DFT results

Within DFT (r2SCAN), wurtzite GaN with Ca on 4.17% of the cation sites and Si on 4.17% of the cation sites (stress-free, one quasi-random Ga44Ca2Si2N48 cell) (remark: the same calculation in HSE06 missed its lab check) is found to have a theoretical electronic band gap (counting any defect levels) of 2.29 eV.